Simulation summary

formula; system; theory; remark; result
the bcc W(110) / 3.5 Cl atoms per nm² / bcc W(110) junction; listed from the bottom up, close-packed rows parallel; r²SCAN; "an idealized interface; a lower structure may exist"; "mean net atomic charge of interlayer Cl (Bader analysis) -0.77 e; shortest Cl-W contact 2.29 Å"
8 Cl atoms/nm² at the interface between Os2Al3-type Ru2Al3(110) and Os2Al3-type Ru2Al3(110); stack given from the bottom upwards, close-packed rows aligned; r²SCAN; an idealized interface; "mean net atomic charge of interlayer Cl (Bader analysis) -0.65 e; shortest Cl-Al contact 2.26 Å; shortest Cl-Ru contact 2.40 Å"
D513 Ni2Al3(11-20) / 7.4 Cl atoms per nm² / D513 Ni2Al3(11-20) junction; stack given from the bottom upwards, close-packed rows aligned; r²SCAN; "an idealized interface; a lower structure may exist"; "mean net atomic charge of interlayer Cl (Bader analysis) -0.95 e; shortest Cl-Al contact 2.25 Å; shortest Cl-Ni contact 3.08 Å"
C54 TiSi2(001)/TiSi2(001) interface with 11.9 Cl atoms/nm²; stack given bottom-up, no twist between close-packed rows, shortest axis a, longest axis c; r²SCAN; "an idealized interface; a lower structure may exist"; "mean net atomic charge of interlayer Cl (Bader analysis) -0.65 e; shortest Cl-Si contact 2.83 Å; shortest Cl-Ti contact 2.37 Å"